{"compound": "InP", "system": "vacancy–H complex (Va_In–H_i), charge -1, spin 1/2, about Cs symmetry, nucleus: P with 4 In at 2.56 to 2.57 Å, 4.06 Å from the atom with the most spin, mean of 2 alike", "method": "PBEsol on HSE06 geometries", "spin density integrated over the atom's Voronoi cell [electrons]": 0.048}
{"compound": "GaN", "system": "Al–Mn complex (Al_Ga–Mn_Ga), charge +1, spin 3/2, about C1 symmetry, nucleus: Al with 4 N at 1.88 to 1.90 Å, part of the defect, 3.21 Å from the atom with the most spin", "method": "r2SCAN on HSE06 geometries", "spin density integrated over the atom's Voronoi cell [electrons]": 0.014}
{"compound": "zircon-type HfSiO4", "system": "vanadium-for-Hf substitution, charge -2, spin 3/2, about C2v symmetry, nucleus: O with 1 Si at 1.60 Å, 1 V at 2.12 Å and 1 Hf at 2.16 Å, 2.12 Å from the atom with the most spin, mean of 2 alike", "method": "HSE", "¹⁷O Fermi contact term [MHz]": 4.15, "anisotropic part b of the ¹⁷O hyperfine interaction (A∥ = a_iso + 2b) [MHz]": 0.18, "spin density integrated over the atom's Voronoi cell [electrons]": 0.031, "s-orbital spin population in the atom's PAW sphere [electrons]": -0.002, "l = 1 component of the spin population in the atom's PAW sphere [electrons]": -0.002}
{"compound": "cubic Ni3Si", "space_group": "Pm-3m, #221", "system": "migration of the Ge interstitial", "method": "RPBE on r2SCAN geometries", "remark": "not checked against measurements", "in-plane migration barrier, (100) plane [eV]": 0.70, "barrier to long-range 3D migration [eV]": 1.12, "formation energy of the highest transition state for Ge migration, referenced to bulk Ge [eV]": 4.01}
{"compound": "amorphous Ga-Zn oxide (Ga:Zn = 5:1)", "system": "H atom (of a hydroxyl; nearest O at 0.982 and 1.83 Å; its O has Ga at 1.85 Å (which has 4 O), Zn at 2.12 Å (4 O)) at interstitial H (charge +1; as a hydroxyl; nearest metals Ga at 2.3 Å, Zn at 2.4 Å, Zn at 2.8 Å, Ga at 3.0 Å and Ga at 3.3 Å)", "method": "LAK on r2SCAN geometries", "remark": "such values missed their lab check, which had only other elements; a learned potential made the glass", "nuclear quadrupole coupling constant C_Q of ²H [MHz]": 0.238, "electric field gradient asymmetry parameter": 0.12}
{"compound": "the reaction Ir(CH2CHCH2)(CO)3* → Ir(CH2CCH2)(CO)3* + H* on Ir(111) precovered with 7.4 O per nm²", "system": "1.61 nm² cell", "method": "r2SCAN+rVV10//rev-vdW-DF2", "remark": "the same calculation in rev-vdW-DF2 missed its lab check on clean surfaces' barriers; a ligand is bound by another atom than usual; an adsorbed state may be short-lived; the barrier may be far too high, as the path may not begin at the reactant's lowest pose", "activation barrier relative to the adsorbed reactant [eV]": 0.74}
{"compound": "hydroxylated α-Al2O3 (0001) facet with bridge-bonded OH at a surface concentration of 15.3/nm²", "system": "C atom (in a molecule with no bond to the surface; bonded to 2 H and 2 C; one of 2 alike) of intact adsorbed BuOH, surface concentration Γ = 0.73 nm⁻²", "method": "PBEsol ΔSCF on r2SCAN+rVV10 geometries", "remark": "not checked against measurements", "core-level C 1s binding-energy shift (relative to C bonded to 2 H and 2 C in gaseous BuOH, a mean over 2 such atoms) [eV]": -0.94}
{"compound": "slab model of the tetragonal HfO2 (001) surface (P42/nmc, free-standing, 6 cation layers)", "system": "top and bottom surfaces each with 2 HCl added per 25 Å², Miller indices of the 3.6 × 3.6 × 5.2 Å cell", "method": "LDA on r2SCAN+rVV10 geometries", "remark": "not checked against measurements; the bare film is only metastable", "energy of adsorption on the initially bare film, per HCl (negative when energetically favoured) [eV]": -1.766}
{"compound": "clean (100) surface of silicon with buckled dimers in a p(2×2) arrangement", "system": "one impact of a neutral 25 eV Cl atom, impact along the surface normal, target point offset 0.1 Å from the highest Si, lateral distances 0.10 Å to top Si and 1.82 Å to subsurface Si (1.4 Å deep), substrate temperature 0 K", "method": "r2SCAN molecular dynamics", "remark": "the slab is thin for this impact; one trajectory, not a mean", "max. Cl depth relative to the highest host atom (positive below, negative above) [Å]": 0.72}
{"compound": "α-quartz SiO2", "space_group": "P3221", "system": "P on Si's site next to interstitial H, net spin 0 μB at charge +2 and 1 μB at charge +1", "method": "r²SCAN", "remark": "it has rearranged away from the named sites; one charge is never the lowest (negative U); the pair isn't bound at some charges", "ΔQ in the one-dimensional configuration coordinate diagram (+2/+1) [amu^½ Å]": 7.26, "largest atomic displacement between the +2 and +1 charge states [Å]": 1.05}
{"compound": "initially bare MgO(100) surface with O replaced by 2 F (0.7 per nm²)", "system": "recoil ejection of F from the surface, single trajectory, F bonded to 5 Mg atoms of the slab and 1.86 Å lower than the highest atom, given 15.3 eV of kinetic energy along the outward normal, 1.41 nm² supercell, T = 0 K", "method": "r2SCAN molecular dynamics", "F kinetic energy perpendicular to the surface at 4.37 fs [eV]": 14.19, "F kinetic energy perpendicular to the surface at 9.06 fs [eV]": 11.25, "F kinetic energy perpendicular to the surface at 13.37 fs [eV]": 8.80, "F kinetic energy perpendicular to the surface at 19.73 fs [eV]": 6.93, "F kinetic energy perpendicular to the surface at 25.43 fs [eV]": 5.78, "F kinetic energy perpendicular to the surface at 32.48 fs [eV]": 4.68}
{"compound": "amorphous Ga-Zn mixed oxide with a molar Ga-to-Zn ratio of 2:1", "system": "Ga atom (bonded to 4 O; 3.05 Å from the defect) at interstitial H (charge +1; as a hydroxyl; nearest metals Ga at 2.3 Å, Zn at 2.6 Å, Zn at 2.6 Å, Ga at 3.1 Å and Zn at 3.1 Å)", "method": "HSE06 on r2SCAN geometries", "remark": "such values missed their lab check; a learned potential made the glass", "quadrupole interaction constant C_Q of the ⁷¹Ga nucleus [MHz]": 12.2}
{"compound": "reaction Ru(acac)2(CO)2* → Ru(acac)2(CO)* + CO* on Ru(10-15) precovered with 5.9 CO per nm²", "system": "1.69 nm² cell, acac: acetylacetonate", "method": "harmonic transition-state theory on RPBE//rev-vdW-DF2", "remark": "may be too fast, as any rise to the separated fragments isn't counted; the reactant is unbound in this method, so this means little", "200 °C forward rate constant, log10(k/s⁻¹)": 12.0, "300 °C forward rate constant, log10(k/s⁻¹)": 12.2, "400 °C forward rate constant, log10(k/s⁻¹)": 12.2}
{"compound": "In-segregated Cu(111)/3C-SiC(-1-1-1) coincidence interface, C-terminated", "system": "one solute per 0.72 nm² of interface, lattice-matched at 13:9 surface cells with a 13.9° twist, mismatch strain of -1.4% and -1.4% taken up by SiC", "method": "GGA-PBEsol", "remark": "not checked against measurements; an idealized interface, with no sites tried inside the SiC", "solute binding energy at the most stable site relative to a substitutional site in bulk Cu, negative if bound [eV]": -0.07}
{"compound": "SiO2 on Si0.5Ge0.5(001) pseudomorphic to Si", "system": "Si dangling bond (backed by two Si and one Ge, a model of the Pb1 centre) near the interface, 1.0 Å into the Si0.5Ge0.5 from interface 1, total charge 0, reaction: Si• + H2O → Si-OH + H", "method": "HISS", "remark": "one path at one site in one model; the bonds that change differ from those named; the released atom ends up bonded, not free; an end point may not be fully relaxed; not checked against measurements", "forward activation energy [eV]": 1.91}
{"compound": "RuTi", "space_group": "Pm-3m", "system": "N trapped at a vacancy of Ti", "method": "PBEsol on rescaled r2SCAN geometries", "remark": "not checked against measurements", "log10 of the vacancy concentration per host atom required to trap 50% of the N at 100 °C": -6.7, "log10 of the vacancy concentration per host atom required to trap 50% of the N at 400 °C": -4.2, "log10 of the vacancy concentration per host atom required to trap 50% of the N at 800 °C": -3.0}